Calculated properties

amorphous InGaZnO4 of low density (4.75 g/cm³), Zn atom (bonded to 3 O; 3.82 Å from the defect) at interstitial H (charge -1; as H on metal; nearest metals Ga at 1.6 Å, In at 2.2 Å, Zn at 3.5 Å, Zn at 3.8 Å and In at 4.0 Å) by HSE06 on r²SCAN geometries (remark: such values missed their lab check; a learned potential made the glass; usually not the lowest form at this charge) -> ⁶⁷Zn C_Q 52.0 MHz